formula; case; functional; remark; log10 of the uptake rate on O-covered Ru over that on SiO2 (150 °C); log10 of the uptake rate on O-covered Ru over that on SiO2 (250 °C); log10 of the uptake rate on O-covered Ru over that on SiO2 (350 °C)
(2×2) O adlayer at 0.25 ML in the hcp hollows of Ru(0001), against amorphous SiO2 with an OH density of 4.1 nm⁻²; initial uptake of (cyclopentadienyl)tris(dimethylamido)hafnium with no inhibitor, precursor pressure at the surface 10 Pa; transition-state theory on optB88-vdW//r2SCAN+rVV10 (no better than guessing on published processes); "r2SCAN+rVV10 missed its lab check on sticking probabilities; first steps on ideal surfaces, not a film's selectivity; one patch of a glass that a learned potential made; the slab has a lower form; this approach missed its lab check on selectivity; uptake on O-covered Ru may be too high"; 0.0; 0.0; 0.0